compound & symmetry & case & theory & remark & ΔE_sub [eV] \\
\hline
S6Sn3Te2Zr & Cm & point defect Cl_S (site 2 of 4), 1/12 substitution & DFT-HSE06 & - & -0.58 \\
BN2Zr4 & Cmcm & point defect C_N, 1/12 substitution & DFT-HSE06 & - & 1.84 \\
NiAs-type titanium monoselenide & - & point defect Sb_Ti, 1/18 substitution & MACE-MPA-0 (machine-learned potential) & - & 3.57 \\
MgGeAs2 & I-42d & Si substituting for Ge, 1 in 8 & DFT-HSE06 & doubtful: it includes the strain energy of another functional's geometry & -0.21 \\
Ni4Sb4Sr3 & I-42m & point defect La_Sr, 1/9 substitution & DFT (LDA) & doubtful: it includes the strain energy of another functional's geometry & -0.15 \\
Ag2HgS2SnTe2 & C2 & point defect In_Hg, 1/4 substitution & OFR2 & doubtful: it includes the strain energy of another functional's geometry & -0.39 \\
hexagonal GST-147 & - & point defect Ni_Ge, 1/4 substitution & DFT-r2SCAN & doubtful: it includes the strain energy of another functional's geometry & 0.27 \\
SrMg4Y3 & P4/mmm & Cd substituting for Mg, 1 in 16 & DFT-r2SCAN & - & -0.61 \\
rocksalt gallium telluride & Fm-3m & point defect I_Te, 1/16 substitution & PET-OMat-S (machine-learned potential) & - & -0.15 \\
ZrTe (zirconium monotelluride) & - & point defect Se_Te in a sheet, 1/18 substitution & DFT (LDA) & doubtful: it includes the strain energy of another functional's geometry & -0.79 \\
Hg2MgS3 & Imm2 & point defect In_Hg, 1/10 substitution & DFT-r2SCAN & - & -0.55 \\
Zr6RuTe2 & P31m & S substituting for Te, 1 in 6 & rev-vdW-DF2 & doubtful: it includes the strain energy of another functional's geometry & -0.88 \\
Al6Cu3Ru & P3m1 & point defect Cd_Al (site 1 of 6), 1/18 substitution & DFT-PBEsol & - & 0.79 \\
Ti8O15 & P-1 & F substituting for O (site 14 of 15), 1 in 30 & DFT-PBEsol & doubtful & 0.06 \\
Be2ZnTe3 & Cc & Ag substituting for Zn, 1 in 6 & DFT-PBEsol & - & 1.33 \\
In2Pt3 & P6_3/mmc & point defect Co_Pt, 1/24 substitution & DFT-r2SCAN & - & 1.28 \\
Ag2HPO4 (silver hydrogen phosphate) & P3_112 & point defect Pb_Ag (5-fold site), 1/6 substitution & r2SCAN+rVV10 & - & -0.74 \\
AlCTi3 & R-3m & point defect Tl_Al, 1/7 substitution & DFT-r2SCAN & - & 0.59 \\
Ba2HfO6Ta & Fm-3m & point defect Rb_Ba, 1/8 substitution & DFT-r2SCAN & - & 0.80 \\
MnAu2Ag & I-4m2 & Pd substituting for Ag, 1 in 9 & DFT-PBEsol & - & -0.65 \\
ordered Hf0.5Ti0.5WSi2 & Pm & point defect Ga_Si (site 1 of 4), 1/16 substitution & DFT-r2SCAN & - & 0.76 \\
wurtzite boron phosphide & - & point defect Pd_B, 1/36 substitution & DFT-PBEsol & doubtful & 3.25 \\
MgZn7O8 & C2/m & Cd substituting for Zn (site 1 of 4), 1 in 21 & DFT-PBEsol & - & 1.07 \\
CoGeHf & P4/nmm & point defect Si_Ge, 1/8 substitution & SevenNet-l3i5 (machine-learned potential) & - & -0.50 \\
chalcopyrite cadmium germanium phosphide & I-42d & point defect Ti_Cd, 1/8 substitution & DFT (LDA) & - & -0.04 \\
isoferroplatinum (FePt3) & - & point defect Rh_Fe, 1/8 substitution & AM05 & not the ground state; doubtful: it includes the strain energy of another functional's geometry & 0.45 \\
C6Cd2N6Ru & P-31m & point defect P_N, 1/18 substitution & DFT-r2SCAN & doubtful: the cell isn't fully relaxed & 2.64 \\
Al2N8Zn3Zr3 & Cm & point defect S_N (site 5 of 6), 1/16 substitution & PET-OMat-S (machine-learned potential) & - & -0.93 \\
Al2NiSr & Cmcm & point defect Tl_Al, 1/16 substitution & MS-B86bl & doubtful: it includes the strain energy of another functional's geometry & 0.51 \\
thortveitite-type scandium pyrogermanate & C2/m & point defect Ag_Ge, 1/6 substitution & PET-OMat-S (machine-learned potential) & - & 6.79 \\
FeMoTi6 & I4/mmm & point defect W_Mo, 1/4 substitution & DFT-HSE06 & doubtful: it includes the strain energy of another functional's geometry & 0.55 \\
BaNi2Cu3 & Cmcm & Mn substituting for Ni, 1 in 8 & SCAN+rVV10 & doubtful: it includes the strain energy of another functional's geometry & -0.27 \\